DFT results

We ran DFT (r2SCAN) on an As substitutional on O in cubic antiperovskite Ca$_{3}$GeO (substitution level 1/7) and found that its unit-cell parameter a is 4.818 Å, its ⟨d$_{NN}$⟩ (dopant site, 6-fold coordination) is 2.613 Å and its ΔV$_{atom}$/V$_{atom}$ is 6.686 %.